{"compound": "ordered Ga0.5Al0.5As0.5Sb0.5", "space_group": "R3m", "system": "+6.75% shear deformation between [0001] and [1-100]", "method": "DFT-PBE", "strain energy [meV atom⁻¹]": 10.54, "shear stress component [GPa]": 1.816}
{"compound": "ordered Na2MgSe0.5S1.5", "space_group": "Fmm2", "system": "+4.5% [010] uniaxial strain", "method": "DFT-PBEsol", "strain energy [meV atom⁻¹]": 5.957, "σ_uniaxial (tensile > 0) [GPa]": 1.810}
{"compound": "ordered Mg0.75Cd0.25O", "space_group": "Pm-3m", "system": "-1% (001) biaxial strain", "method": "DFT-PBEsol", "strain energy [meV atom⁻¹]": 2.110, "mean biaxial stress (tension positive) [GPa]": -2.994}
{"compound": "La3AgSiS7", "space_group": "P6_3", "system": "-1% (0001) biaxial strain", "method": "SevenNet-l3i5 (machine-learned potential)", "strain energy [meV atom⁻¹]": 1.368, "mean biaxial stress (tension positive) [GPa]": -0.946}
{"compound": "ordered TlMg0.5Zn0.5H3", "space_group": "Fm-3m", "system": "+0.8% (110) biaxial strain", "method": "DFT-PBE", "strain energy [meV atom⁻¹]": 0.502, "mean biaxial stress (tension positive) [GPa]": 0.758}
{"compound": "Cs2TiF6", "space_group": "P-3m1", "system": "-0.75% (0001) biaxial strain", "method": "WC", "strain energy [meV atom⁻¹]": 0.364, "mean biaxial stress (tension positive) [GPa]": -0.408}
{"compound": "perovskite KMgF3", "space_group": "Pm-3m", "system": "+1.5% [110] uniaxial strain", "method": "DFT-PBEsol", "strain energy [meV atom⁻¹]": 0.819, "σ_uniaxial (tensile > 0) [GPa]": 1.700}
{"compound": "ordered SrTi0.5Hf0.5O3", "space_group": "Amm2", "system": "+1% (001) biaxial strain", "method": "DFT-PBE", "strain energy [meV atom⁻¹]": 2.319, "mean biaxial stress (tension positive) [GPa]": 2.945}
{"compound": "bulk Janus 3R-MoSSe", "system": "-1% (0001) biaxial strain", "method": "MACE-MPA-0+D3(BJ) (machine-learned potential)", "strain energy [meV atom⁻¹]": 3.469, "mean biaxial stress (tension positive) [GPa]": -3.019}
{"compound": "ordered In0.75Ga0.25Se0.625S0.375", "space_group": "Pm", "system": "-0.8% (001) biaxial strain", "method": "PET-OMat-S+D3(BJ) (machine-learned potential)", "strain energy [meV atom⁻¹]": 0.986, "mean biaxial stress (tension positive) [GPa]": -0.733}
{"compound": "ZnSiO3", "space_group": "Ibam", "system": "+2.4% uniaxial deformation along [001], cell otherwise fixed", "method": "DFT-PBE", "remark": "doubtful", "strain energy [meV atom⁻¹]": 7.010}
{"compound": "ordered Cd0.5Zn0.5S", "space_group": "P3m1", "system": "-3% (0001) biaxial strain", "method": "Stillinger-Weber (force field)", "strain energy [meV atom⁻¹]": 18.70, "mean biaxial stress (tension positive) [GPa]": -4.339}